Computed values

## GaAlNP [Cm], (010) face, 8.7 Å thick
PET-OMAD-S (machine-learned potential) results
surface energy: 0.82 J/m2